2H-niobium(IV) sulfide / r2SCAN+D3(BJ)+SOC / DOS within ~0.4 eV of EF 0.689 states/eV per atom
PbGeTeO6 [P312], (11-20) surface, 5.1 Å film / HSE06 / average nearest-neighbor distance ⟨dNN⟩ 1.851 Å / extent of the slab's atomic coordinates along the surface normal 4.156 Å / minimum nearest-neighbour distance 1.693 Å